First-principles data

formula, symmetry, functional, work function Φ [eV]
(1 1 0)-oriented B2 ScCu surface, Pm-3m, r2SCAN+rVV10, 3.69